{"formula": "Al migration in bulk Cu", "xc": "RPBE", "remark": "the same calculation in r2SCAN missed its lab check", "energy difference between substitutional Al and the most stable state of Al there [eV]": 0.00, "relative stability of the Al_Cu–V_Cu pair (energy above the most stable Al state there) [eV]": 0.98}